Calculated properties

With detailed balance with unit sticking on rev-vdW-DF2, we obtain for Al(CH3CH(CH2)CH3)2Cp adsorbed on Al-terminated RuAl(100) (remark: this method missed its lab check on binding energies) a log10 of the desorption rate constant in s⁻¹ (200 °C) of 0.7, a log10 of the desorption rate constant in s⁻¹ (300 °C) of 4.2 and a log10 of the desorption rate constant in s⁻¹ (400 °C) of 6.5.
With r²SCAN-D4//ωB97X-D3(BJ), we obtain for the fragmentation of an isolated Ta(OH)₂ molecule into Ta(OH)⁻ and OH upon electron attachment (remark: not checked against measurements; a ground state's spin is unsure) a thermochemical threshold energy at 0 K of 5.37 eV.
With LDA, we obtain for wurtzite GaN with 16.7% Mg and 16.7% Ti on the cation sublattice (cell and ions relaxed to zero stress, single Ga₃₂Mg₈Ti₈N₄₈ SQS cell) (remark: not checked against measurements) a static permittivity perpendicular to c (at fixed strain) of 11.16 and a static permittivity along c (at fixed strain) of 12.98.
Calculations on a Ga atom (bonded to 5 O; 3.30 Å from the defect) at interstitial H (charge -1; as a hydroxyl; nearest metals Ga at 2.5 Å, Ga at 2.5 Å, Ga at 2.8 Å, Ga at 3.0 Å and Ga at 3.0 Å) in Ga₂O₃ (amorphous) with r²SCAN (remark: such values missed their lab check; a learned potential made the glass; metals trap two of the electrons, and in HSE06 such forms are almost never as stable as charge +1; includes a lasting rearrangement of the glass) yield a quadrupole coupling C_Q of ⁷¹Ga of -6.9 MHz and a field-gradient asymmetry η of 0.59.
With harmonic transition-state theory on r²SCAN+rVV10//rev-vdW-DF2, we obtain for the reaction N(CH3)2* → CH3NCH2* + H* on Mo(321) (remark: the same calculation in rev-vdW-DF2 missed its lab check on barriers) a log10 of the forward rate constant in s⁻¹ (200 °C) of 9.0, a log10 of the forward rate constant in s⁻¹ (300 °C) of 9.6, a log10 of the forward rate constant in s⁻¹ (400 °C) of 10.1 and a log10 of the backward rate constant in s⁻¹ (300 °C, per site at unit coverages) of 4.7.
With r²SCAN+rVV10, we obtain for one Se atom on free-standing monolayer 1H-WS2 with one S vacancy in the upper face (at the transition state for passing through) (remark: bonds of the sheet break open; the guest pulls one of the sheet's atoms from its place; within the noise) a harmonic wavenumber of the guest with the sheet held still (3rd highest mode, negative if imaginary) of -97 cm-1.
Calculations on the gas-phase reaction B(iBu)Cl2 → BCl2 + iBu with a collision-limit estimate on ωB97M-V//PBE0-D3(BJ) (remark: not checked against measurements) yield a log10 of an upper bound on the high-pressure rate constant in s⁻¹ (200 °C) of -29.0, a log10 of an upper bound on the high-pressure rate constant in s⁻¹ (300 °C) of -20.4 and a log10 of an upper bound on the high-pressure rate constant in s⁻¹ (400 °C) of -14.4.
With RPBE//r²SCAN+rVV10, we obtain for the removal of one surface atom as NH3(g) on rearranged form of amorphous Si3N4 with NH2 and NH, after adsorbing 3.4 HF per nm² (1.16 nm² cell) (remark: not checked against measurements; a rebuilt layer, which a real surface needn't reach; an upper bound; one patch of a glass that a learned potential made) a removal energy (at the easiest site found, with any ligands taken from the surface) of 0.69 eV.
Calculations on the gas-phase protolysis WO2Cl2 + N2H4 → WO2(NH2NH)Cl + HCl with ωB97M-V//ωB97X-D3(BJ) (remark: this method missed its lab check on transition metals' reaction enthalpies) yield a reaction enthalpy at 298 K of 5.6 kJ/mol, a Gibbs energy of reaction at 100 °C and 1 bar of 11.8 kJ/mol, a Gibbs energy of reaction at 200 °C and 1 bar of 13.1 kJ/mol, a Gibbs energy of reaction at 300 °C and 1 bar of 14.3 kJ/mol and a Gibbs energy of reaction at 400 °C and 1 bar of 15.2 kJ/mol.
With HSE06, we obtain for the F adatom defect in free-standing monolayer h-BN (remark: such sites, shapes and spins missed their lab check) a net spin moment (charge +1) of 2 μB, a distance from the F atom to its nearest neighbour, B (charge +1) of 1.40 Å, a Bader charge of the F atom (charge +1) of -0.84 e, a net spin moment (charge 0) of 1 μB, a distance from the F atom to its nearest neighbour, B (charge 0) of 1.43 Å and a Bader charge of the F atom (charge 0) of -0.83 e.
With PBEsol, we obtain for F substituting for As (FAs) in zinc blende InAs (neutral, F relaxed off-center, resembling a vacancy-interstitial pair) a distance from F to In (the 2 nearest In among the neighbors of F and of its starting site) of 2.25 Å and a distance from F to In (the 3rd to 4th nearest In among the neighbors of F and of its starting site) of 3.08 Å.
Calculations on interstitial He at the single Shockley stacking fault (3,1) on (0001) in SiC (P63mc) (4H polytype, Zhdanov numbers counted towards the Si face, charge 0, relative to its lowest site in the bulk) with r²SCAN (VASP) (remark: not checked against measurements) yield a site energy (0.3 Å from the fault's middle towards the cation face, beside 4 C) of 1.093 eV, a site energy (0.3 Å from the fault's middle towards the anion face, beside 4 Si) of 0.581 eV, a site energy (2.4 Å from the fault's middle towards the cation face, beside 3 Si and 3 C) of -0.009 eV and a site energy (12.9 Å from the fault's middle towards the anion face, beside 4 Si) of 0.595 eV.